hexagonal ScPtAs [P$\bar{6}$2m]
functional: HSE06
calculated electronic band gap: 0.00 eV